First-principles data

AlK$_{2}$NaP$_{2}$ (space group #72), positive charge carriers (holes); r2SCAN with spin–orbit coupling; maximum power factor per unit relaxation time (PF/τ) at 300 K: 9.6 ×10¹⁰ W/(m K² s); maximum power factor per unit relaxation time (PF/τ) at 600 K: 20 ×10¹⁰ W/(m K² s); maximum power factor per unit relaxation time (PF/τ) at 900 K: 28 ×10¹⁰ W/(m K² s)